Calculated properties

Formula & Space group & Case & Functional & Remark & Result \\
\hline
Ni2RhSc3 & P4/mmm & (110) surface, 6.6-Å-thick slab & r²SCAN+rVV10 & - & surface energy 1.8 J/m2 \\
wurtzite AsIn & - & bismuth-for-indium substitution (BiIn), 1 in every 18 substituted & LDA & doubtful: it includes the strain energy of another functional's geometry & ΔE_sub 1.4 eV \\